Computed values

ordered Si0.5Sn0.5 [P-6m2], (0001) surface, H-terminated 7.0 Å slab
functional: r²SCAN+rVV10
ionization energy: 4.72 eV

4H-SnS2 [P63mc], sheet, 4 layers
functional: HSE06@PBE
remark: doubtful
ionization energy: 7.16 eV
expt.: SnS2 (P-3m1): ionisation energy = 6.44 eV (single crystal, 300 K, slight surface contamination, possible band bending, XPS)

GaAl2As3 [P3m1], (11-20) surface, 8.0 Å slab
functional: HSE06@PBE
ionization energy: 5.63 eV

Mg3P2 [P-3m1], (11-20) surface, 12.4 Å slab
functional: HSE
ionization energy: 4.68 eV

HfTiS4, sheet
functional: optB86b-vdW
ionization energy: 6.25 eV

cuprite-type Ag2O, (111) surface, 10.9 Å slab
functional: LDA
ionization energy: 5.38 eV

YInTe2Cl2 [Pc], free-standing 2D crystal, 1-layer
functional: PBE+D3(BJ)
remark: doubtful
ionization energy: 5.65 eV

ordered Hg0.5Zn0.5S [P3m1], (11-20) surface, 3.9 Å slab
functional: GGA-PBE
ionization energy: 6.04 eV

hexagonal GeO2, (0001) surface, 7.6 Å slab
functional: PBE+D3
ionization energy: 8.16 eV

InAlAsBi [R3m], (11-20) surface, 20.1 Å film
functional: RPBE
ionization energy: 4.25 eV

CdInAlO4 [R3m], (11-20) surface, 8.4 Å film
functional: PW91
ionization energy: 5.82 eV

beta-Si3N4 [P63/m], (0001) surface, 4.4 Å slab
functional: r²SCAN
ionization energy: 6.02 eV